DFT-HSE06 run on monoclinic Ga2O3, lead on the gallium site, on Ga bonded to 6 O at 2.00 Å on average, magnetization 1 μB per cell at charge 0 and 0 μB per cell at charge -1 (remark: one charge is never the lowest (negative U); such energies were too low in their lab check) finished: vertical photoionization energy (electron release from charge -1) = 1.95 eV
DFT-HSE06 run on wurtzite GaN (P63mc), aluminum-fluorine pair (Al_Ga–F_i), charge 0, spin 1/2, about Cs symmetry, nucleus: Ga with 4 N at 1.96 to 1.97 Å, 2.56 Å from the atom with the most spin (remark: this charge is never the stable one; the isotropic part lacks core polarization) finished: isotropic ⁶⁹Ga hyperfine coupling a = -54.0 MHz, axial ⁶⁹Ga hyperfine coupling b (A∥ = a + 2b) = 1.50 MHz
HISS run on O vacancy near the interfaces of Hf0.5Zr0.5O2 over SiO2 on Si(001), bottom Si(001)/a-SiO2 interface #4, 2.6 Å into the a-SiO2, site bonded to 2 Si (remark: one site in one model; one charge is only metastable; includes a wider rearrangement of the stack; not converged with the cell's size; the same calculation in HSE06 missed its lab check) finished: transition level above valence band of Si (+1/0) = -0.94 eV
PBEsol at r²SCAN's lattice run on zinc-blende CdTe (F-43m), vacancy of Cd next to interstitial H, charge +1, Cs symmetry, local vibrational mode: the highest of 3 found about its light atoms, mainly a stretch of Te-H finished: harmonic wavenumber (64-site cell, one k-point) = 1947 cm-1
HSE06 on r²SCAN geometries run on a-InGaZnO4, In atom (neighbours O at 2.02, 2.07, 2.08 and 2.18 Å; nearest metal Ga at 2.98 Å; 1.85 Å from the defect) at an O vacancy with one H 4.1 Å away (charge 0; as H on metal; the missing O was bonded to 2 In, 1 Ga and 1 Zn; the metals nearest to the vacant site are In at 1.9 Å, In at 2.1 Å, Zn at 2.2 Å, Ga at 3.3 Å and Ga at 3.4 Å) (remark: a learned potential made the glass; it may ionize in a larger cell; this form is never the stable one in HSE06) finished: net s spin on the atom (in its PAW sphere) = 0.015 electrons, net p spin on the atom (in its PAW sphere) = 0.018 electrons, net d spin on the atom (in its PAW sphere) = 0.012 electrons
DFT-PBEsol run on c-BAs, palladium at an interstitial site, lowest-energy structure on the migration pathway (remark: not checked against measurements) finished: relaxation volume (charge 0) = 18.6 Å³
B3LYP-D4/C-PCM run on the fourth transition state in the aqueous cleavage of the Hf-O bond of Hf(OH)2F-OHf(OH)3 (a cluster model of HfO2) by H2O2 (keeping its O-O bond), 3 further explicit waters, etchant at 1 mol/L, a path on which the metal first binds the new group; at this point: Hf-O breaks finished: Hf-O distance (bond to the leaving group) = 3.160 Å, magnitude of the imaginary frequency = 106 cm-1
r²SCAN + a Boltzmann size-effect model run on HfAu3 (Pmmn), (001) top surface, current in that plane and perpendicular to [100], single crystal with fully diffuse surfaces, with the a axis shorter than b (remark: not checked against measurements; its bulk resistivity comes from a calculation that missed its lab check) finished: square-wire resistivity at 295 K (5 nm wide) = 29.9 μΩ cm, square-wire resistivity at 295 K (10 nm wide) = 22.1 μΩ cm, square-wire resistivity at 295 K (20 nm wide) = 18.1 μΩ cm
HSE06 on r²SCAN geometries run on amorphous oxide of Ga and Zn in the atomic ratio 5:1, H atom (neighbours Ga at 1.57 Å (which has 3 O); nearest O at 2.26 and 2.42 Å) at an O vacancy with one H 2.5 Å away (charge 0; as H on metal; the missing O was bonded to 2 Ga and 1 Zn; the metals nearest to the vacant site are Ga at 1.7 Å, Ga at 1.8 Å, Zn at 2.4 Å, Ga at 2.9 Å and Ga at 3.1 Å) (remark: a learned potential made the glass; this form is never the stable one in HSE06) finished: net s spin on the atom (in its PAW sphere) = 0.001 electrons
DFT-r2SCAN run on zinc-blende GaAs (F-43m), interstitial Ni, in its lowest form at each charge finished: relaxation volume (charge 0) = 7.4 Å³, slope of the formation energy with tensile biaxial strain in the (001) plane (charge 0) = -38 meV/%, slope of the formation energy with tensile strain under uniaxial stress along [110] (charge 0, minimum over orientations) = -29 meV/%, slope of the formation energy with tensile strain under uniaxial stress along [110] (charge 0, maximum over orientations) = -9 meV/%
ωB97X-D3(BJ) run on gaseous MnCp(CO)(NH3)⁺, sextet, cation of: ammine(carbonyl)(cyclopentadienyl)manganese (remark: a ground state's spin is unsure) finished: Hirshfeld spin population on the carbonyl ligand = 0.08, Hirshfeld spin population on the ammine ligand = 0.07
harmonic transition-state theory on optB88-vdW//rev-vdW-DF2 run on reaction Ti(cyclo[CCHCHCHCH])Cl3* → TiCl3* + cyclo[CCHCHCHCH]* on Si/Ti-terminated C54-TiSi2(131) (axes a < b < c) (remark: the same calculation in rev-vdW-DF2 missed its lab check on barriers; the saddle has no imaginary mode on a rigid slab; close to its periodic image, so may depend on the cell's size; the barrier may be too low, as DFT didn't follow the whole path; the saddle is mainly another motion than the bond's breaking) finished: log10 of the backward rate constant in s⁻¹ (300 °C, per site at unit coverages) = -10.6
PBEsol on r²SCAN+rVV10 geometries run on a free-standing (110) film of 6 cation layers cut from rutile (P42/mnm) TiO2, 2×1 cell, bare, doped with 1 Si for Ti per 38 Å² cell, dopants in the second cation layer (remark: not checked against measurements) finished: solution energy (taking up α-cristobalite and giving off rutile TiO2) = 0.834 eV per Si, change on doping in the vacuum-level step (face near the dopants minus far face) = 0.09 eV
ωB97M-V//r²SCAN+rVV10 run on SnF4 (001) surface, ligand transfer F* + Sn(acac)2 → acac* + SnF(acac), which hands acac to a top Sn atom (originally bonded to 6 F), cell area 1.65 nm² (remark: r2SCAN+rVV10 missed its lab check on barriers; a higher saddle may lie on the way; the saddle covers only a later part of the step) finished: activation barrier (from the start of the path) = 0.16 eV, transition-state energy (relative to the separated reactants) = -1.64 eV, overall barrier (largest rise from any state to a later one, desorption included) = 0.97 eV
HSE06 ΔSCF on r²SCAN+rVV10 geometries run on α-quartz SiO2(0001) surface at a geminal hydroxyl coverage of 9.7 nm⁻², C atom (in C6H20AlN3; bonded to 3 H and N; C-N 1.48 Å; one of 5 alike) of reacted Al(NMe2)3 (turned into C6H20AlN3 (with H2 from the slab, on O)), adsorbed at a surface density of 0.70 × 10¹⁴ per cm² (remark: its lab check passed, but had no case like this; other products may be lower) finished: core-level C 1s binding energy (from the vacuum level of the adsorbate-free surface, calibrated to one measured line) = 292.32 eV
PBEsol on HSE06 geometries run on 4H-SiC, magnesium-nitrogen pair (Mg_Si–N_C), 4H polytype, charge +1, spin 1, on the hexagonal site of C and the quasi-cubic site of Si, about Cs symmetry, nucleus: C with 3 Si at 1.85 to 1.86 Å and 1 Mg at 2.14 Å, 3.4 Å from the atom with the most spin finished: isotropic ¹³C hyperfine coupling a = 10.3 MHz, axial ¹³C hyperfine coupling b (A∥ = a + 2b) = 11.1 MHz, net spin on the atom (in its Voronoi cell) = 0.250 electrons
r²SCAN with HSE06 band edges run on cubic ordered Mg0.125Zn0.875Se (F-43m), iron on the zinc site, ordered alloy, 24g site, 4 Se nearest neighbours at a mean 2.46 Å, under the growth conditions most favourable to the defect, Δμ_Fe = 0 eV, Δμ_Zn = -0.87 eV (remark: not checked against measurements) finished: formation energy with Fermi level at valence band top (charge +1) = -0.52 eV, formation energy with Fermi level at valence band top (charge 0) = 0.31 eV, formation energy with Fermi level at valence band top (charge -1) = 2.85 eV, formation energy with Fermi level in mid gap = 0.31 eV
TASK run on a Ga dangling bond (backed by three N) with added S near the interface of SiO2 on the polar faces of GaN, 0.7 Å into the GaN from interface 1, the Ga face, (0001), of GaN against SiO2 (remark: one site in one model; one charge is only metastable; a lower structure may be missing; the passivant also bonds to other atoms; includes a wider rearrangement of the stack; its depth differs with its charge; the same calculation in HSE06 missed its lab check) finished: transition level above valence band of GaN (+3/+2) = -1.01 eV
DFT-PBEsol run on diffusion of the O vacancy along the Σ13 (510)[001] symmetric tilt grain boundary in rock-salt MgO, with charge +2 (remark: the same calculation in r2SCAN missed its lab check; no finite-size charge correction) finished: migration barrier (along [001]) = 1.40 eV, migration barrier (along [1-50]) = 2.15 eV, migration barrier in the easiest direction minus the bulk's = -0.68 eV
HISS run on interstitial hydrogen close to the interface of o-Hf0.5Zr0.5O2(100) with amorphous Al2O3, host a-Al2O3, depth from interface 1: 3.5 Å, bonded neighbors: 1 O at q = +1, 2 Al at q = -1 (remark: one site in one model; its depth differs with its charge; the same calculation in HSE06 missed its lab check) finished: transition level above valence band of orthorhombic Hf0.5Zr0.5O2 (+1/-1) = 4.81 eV
DFT-HSE06 run on 2H-MoTe2 (P63/mmc), Ni on Mo's site (remark: this charge state isn't settled) finished: distance from the Ni atom to its nearest neighbour, Te (charge +1) = 2.57 Å, displacement of the Ni atom from the lattice site (charge +1) = 0.04 Å, distance from the Ni atom to its nearest neighbour, Te (charge 0) = 2.58 Å, displacement of the Ni atom from the lattice site (charge 0) = 0.02 Å, distance from the Ni atom to its nearest neighbour, Te (charge -1) = 2.57 Å, displacement of the Ni atom from the lattice site (charge -1) = 0.05 Å
ωB97M-V/SMD//B3LYP-D4 with 12 explicit outer waters run on ligand substitution [Cd(C2H8N2)(H2O)4]²⁺ + C2H8N2 ⇄ [Cd(C2H8N2)2(H2O)2]²⁺ + 2 H2O in aqueous medium, ligand, in any protonation state: ethylenediamine (remark: this method missed its lab check; the method's mean absolute error on like measurements is 2.5 log units; a structure keeps a stray imaginary mode) finished: log10 of the binding constant at 25 °C = 7.3, standard Gibbs energy of reaction at 25 °C = -41.7 kJ/mol
r²SCAN on r²SCAN+rVV10 geometries run on hydroxylated (0001) surface of wurtzite ZnO with 5.6 bridging OH groups per nm², N atom (in NH2; bonded to 2 H, and to 2 Zn of the surface) of the adsorbed product of the step OH* + NH3 → NH2* + H2O, adsorbed at a surface density of 0.92 × 10¹⁴ per cm² (remark: the slab has an unscreened polarization field; the product may have lower forms) finished: Bader charge of N (ground state) = -1.33 e, Bader charge of N (with the core hole, counting its charge) = -1.25 e, adsorbate's gain of Bader electrons with the core hole (which overstates the charge transfer) = 0.37
r²SCAN+rVV10 on rescaled rev-vdW-DF2 geometries run on RuSi(110) (CsCl prototype, Ru/Si termination) with Pd on one Si site 2.1 Å deep (remark: the same calculation in rev-vdW-DF2 missed its lab check on pure metals) finished: substitution energy (Pd taken from solid Pd, Si returned to solid Si) = 2.38 eV, segregation energy (from the like site 4.2 Å deep, negative if this site is favored) = -0.11 eV